Simulation summary

Na$_3$LiZr$_2$O$_6$ [C2/m]
functional: r2SCAN shifted to the HSE06 gap
refractive index at 589 nm (perpendicular to the ab plane): 1.81
refractive index at 589 nm (along b): 1.89
refractive index at 589 nm (along a): 1.89